TaMoCo6 [P-6m2]
functional: DFT-r2SCAN
second-order elastic constant C11: 382 GPa
second-order elastic constant C12: 175 GPa
second-order elastic constant C13: 111 GPa
second-order elastic constant C33: 423 GPa
second-order elastic constant C44: 97.3 GPa

ruthenium iridium oxide Ru3IrO8 [Immm]
functional: DFT-r2SCAN
absorption cross section per particle volume (C_abs/V) for a small sphere immersed in water, 400 to 700 nm: 20 μm²/μm³
absorption cross section per particle volume (C_abs/V) for a small sphere immersed in water, 700 to 1350 nm: 9.1 μm²/μm³

intermetallic HfPtGa6 [R-3m]
functional: DFT-r2SCAN
interband contribution to ε2 at 0.5 eV: 46
interband contribution to ε2 at 0.75 eV: 41
interband contribution to ε2 at 1 eV: 28
interband contribution to ε2 at 1.25 eV: 21
interband contribution to ε2 at 1.5 eV: 22
interband contribution to ε2 at 2 eV: 30

intermetallic MgAg12Zn6 [R-3]
functional: DFT-r2SCAN
EFG tensor eigenvalue Vzz for Mg: 0.00 ×10²¹ V/m²
EFG tensor eigenvalue Vzz for Zn: -0.89 ×10²¹ V/m²
asymmetry parameter of the electric field gradient at Zn: 0.55
abs(CQ) for Zn: 2.61 MHz
highest Zn NQR frequency: 0.744 MHz

Na2Mg5P4O16 [P-1]
functional: DFT-r2SCAN
me*: 0.48 mₑ

sodium lead thorium sulfide Na2Pb3ThS6 [C2/m]
functional: r²SCAN+rVV10
V/N: 25 Å³/atom

intermetallic V5Mn [Cmmm]
functional: DFT-r2SCAN
logarithmic volume derivative of the magnetic moment: 5.87
bulk modulus under hydrostatic loading: 122 GPa

rubidium neptunium vanadium sulfide Rb3Np2VS6 [C2/m]
functional: r²SCAN+rVV10
net magnetization: 0.8 Bohr magnetons per atom

intermetallic YCuGa5 [P4/mmm]
functional: DFT-r2SCAN
intraband plasma frequency: 6.41 eV
square root of the mean-square Fermi velocity: 8.88 ×10⁵ m/s
λ × ρ0: 11.4 ×10⁻¹⁶ Ω m²
smallest principal plasma frequency: 5.74 eV
plasma frequency along the direction where it is highest: 6.72 eV
ρ × λ (best axis): 10.8 ×10⁻¹⁶ Ω m²

BaP3 [C2/m]
functional: r²SCAN+rVV10
splitting of the top two valence bands: 0.30 eV

francium titanium sulfide Fr2TiS3 [Cmcm]
functional: DFT-HSE06
computed Eg^dir: 2.28 eV
bandgap calculated with spin–orbit coupling (SOC): 2.28 eV
computed Eg^dir (with SOC): 2.28 eV

Ba2MgPt2In3 [Cm]
functional: DFT-r2SCAN
wavelength of the reflectance dip: 520 nm
dip reflectance: 47 %

barium bismuth arsenide Ba3BiAs [Cmmm]
functional: r²SCAN+rVV10
solar absorptance of an opaque sample: 68 %
visible light transmission (VLT) through a 10 nm film: 46 %
hyperbolic bandwidth: 0.00 eV
mean interband ε″ (800–2500 nm): 2.3

yttrium vanadium oxide Y2V3O9 [P21]
functional: r²SCAN+U
enthalpy of formation: -3.0 eV per atom

rubidium manganese ruthenium arsenide RbMnRuAs2 [I-4m2]
functional: DFT-r2SCAN
occupation n_4s per As atom: 1.7
occupied As 4s band centre relative to EF: -11.34 eV
occupation n_4p per As atom: 3.8
occupied As 4p band centre relative to EF: -3.40 eV

LaAu2Sn [Fm-3m]
functional: DFT-r2SCAN
bulk modulus B0: 86 GPa